Simulation summary

Co3Si2Ge (P-3m1)
functional: r²SCAN
remark: doubtful: the cell and its end members may not have kept one structure
energy relative to the composition-weighted average of CoSi and CoGe in their Pm-3m forms: 29.29 meV/atom